- rutile-phase TiO₂ containing 1 Nd and 1 Ta in place of Ti atoms per 8 formula units, most stable configuration found, cell and ions fully relaxed, P1 symmetry, ideal rutile axes (a ≤ b): r2SCAN+rVV10 (remark: not checked against measurements; functionals give different forms of the rutile cell; from finite fields, so perhaps 2-3% low) optical dielectric constant along the a axis 5.35, relative permittivity at optical frequencies for E ∥ b 5.31, optical-frequency dielectric constant for E ∥ c 6.27
- bare C54-TiSi2(001), surface Si atom (bonded to Si and 4 Ti, and to Hf of the adsorbate; 0.2 Å below the adsorbate-free surface's top heavy atom; one of 2 alike) beside intact adsorbed HfCl4, coverage 0.64 per nm²: r2SCAN+rVV10 (remark: the thin slab distorts; the surface is metastable, as it has a lower form; partly dissociated, with a bond stretched by over 18%) interatomic distance between bonded Si atoms 2.40 Å, shortest Si–Ti bond length 2.49 Å, maximum Si–Ti bond length 2.81 Å, d(Si–Hf_ads) 2.61 Å
- the reaction Ni(dmap)2(g) + 4 SiH2I2(g) → NiSi2(s) + 2 CH3N(CH3)CH2C(CH3)O(g) + 2 SiI4(g) + 5 H2(g), dmap: 1-dimethylamino-2-propoxide: rev-vdW-DF2 (remark: this method missed its lab check, putting depositions too far uphill) E_elec(products) − E_elec(reactants) -0.40 eV, ΔG_rxn (200 °C, each gas at 1 bar) -3.35 eV, ΔG_rxn (300 °C, each gas at 1 bar) -3.87 eV, ΔG_rxn (400 °C, each gas at 1 bar) -4.40 eV
- amorphous Ga-Zn-O with Ga:Zn = 1:2, Zn atom (neighbours O at 1.93, 1.93, 2.02 and 2.06 Å; nearest metal Ga at 2.85 Å; 5.6 Å from the defect) at an O vacancy (charge +1; the missing O was bonded to 1 Ga and 3 Zn; nearest metals Ga at 1.6 Å, Zn at 2.3 Å, Zn at 2.4 Å, Zn at 2.5 Å and Ga at 3.5 Å): DFT-r2SCAN (remark: not checked against measurements; a learned potential made the glass; the isotropic part lacks core polarization; this form is never the stable one in HSE06) contact hyperfine coupling to the Zn-67 nucleus 8.7 MHz, smallest-magnitude principal component of the zinc-67 hyperfine interaction 8.1 MHz, zinc-67 principal hyperfine parameter A of intermediate magnitude 8.3 MHz, largest-magnitude principal component of the zinc-67 hyperfine interaction 9.7 MHz